At the r2SCAN level, an interstitial Pd atom in amorphous hydrogenated silicon nitride, a-SiN:H, containing 20 at.% H (q = -1, ensemble mean over amorphous models, lowest-energy site in each) (remark: this method missed its lab check; the glass is a bond-switching model; the guest binds to a flaw of the glass in some cells) shows a shortest interatomic distance from Pd of 1.72 angstrom.